Simulation summary

diamond cubic silicon, complex of a N substitutional and a Sn substitutional, charge 0, spin 1/2, about C3v symmetry, nucleus: Si with 1 N at 1.87 Å and 3 Si at 2.36 to 2.43 Å, 3.61 Å from the atom with the most spin, mean of 3 alike | PBEsol on HSE06 geometries | local spin population from Voronoi analysis 0.034 electrons